{"formula": "Sr₂HfRuO₆", "sg": "I4/m, no. 87", "case": "-1% (001) biaxial strain", "xc": "GGA-PBE", "magnetization M [μ_B/atom]": 0.20}
{"formula": "WMo3S3Se5", "sg": "P3m1", "case": "+2.4% biaxial strain in the (0001) plane", "xc": "PET-OMAD-S+D3(BJ) (machine-learned potential)", "energy relative to the unstrained structure [meV atom⁻¹]": 16.15, "average in-plane normal stress (+ tensile, − compressive) [GPa]": 5.796}